Simulation summary

With r2SCAN meta-GGA, we obtain for TlPd5As [P4/mmm, No. 123] a density of states within about 0.2 eV of the Fermi energy of 0.155 states/eV per atom. Measurements on GaInO3 (β-Ga2O3 type, C2/m) find a band gap of 3.3 eV (approximate). Calculations on GaInO3 [R-3, No. 148] with TPSS yield a calculated direct band gap of 1.784 eV. Calculations on ordered GaP0.25As0.75 [Amm2, No. 38] (+3.6% uniaxial strain along [100]) with DFT (PBE) yield an E_strain of 9.294 meV atom⁻¹ and a uniaxial stress (tension positive) of 3.568 GPa. With r2SCAN meta-GGA, we obtain for HfSe [P-6m2, No. 187] (on the lattice of HfS) a density of states within about 0.2 eV of the Fermi energy of 0.070 states/eV per atom. Calculations on wurtzite Si0.5Ge0.5 with DFT (PBE) yield a ρ_calc of 3.822 g/cm^3, a ⟨dNN⟩ of 2.418 angstrom, an a-axis length of 3.941 angstrom, a c of 6.507 angstrom and a d_min(Si–any atom) of 2.418 angstrom. Calculations on PbSn4Si3 [Pmm2, No. 25] with PET-OMat-S (machine-learned potential) yield a frequency of the lowest Γ-point optical mode (negative values denote imaginary frequencies) of 29.83 1/cm. With DFT (PBEsol), we obtain for Al3PAs2 [P3m1] an a-axis length of 3.967 angstrom, a c of 9.718 angstrom, a ρ_calc of 3.282 g/cm^3, a ⟨dNN⟩ of 2.412 angstrom, a min. As–1NN distance of 2.441 angstrom and a maximum distance from As to its first-shell neighbors of 2.458 angstrom. With DFT (PBEsol), we obtain for ordered Mg0.2Cd0.6Zn0.2Te [Cm, No. 8] an atomic volume of 32.7 A^3/atom. Calculations on Ta2CN [P-6m2] (-1.2% uniaxial strain along [0001]) with DFT (PBE) yield an a-axis length of 3.010 angstrom, a c of 5.693 angstrom, a ρ_calc of 14.42 g/cm^3, a ⟨dNN⟩ of 2.241 angstrom, a min. C–1NN distance of 2.235 angstrom and a maximum distance from C to its first-shell neighbors of 2.235 angstrom. With r2SCAN meta-GGA, we obtain for Pb2HfSnO6 [Pmm2] (-1% biaxial strain in the (010) plane) a calculated energy band gap of 3.23 eV. Calculations on Pd2IrFe [Fm-3m, No. 225] with MACE-MPA-0 (machine-learned potential) yield a c11 of 120.0 GPa, a c12 of 220.7 GPa and a c44 of 98.80 GPa. With DFT (PBE), we obtain for BiAuCo2 [P21, No. 4] (at 4 GPa) a density of states within about 0.2 eV of the Fermi energy of 1.125 states/eV per atom, a near-EF spin polarization of -54.15 % and a highest spin magnetic moment among all atomic sites of 1.603 Bohr magnetons.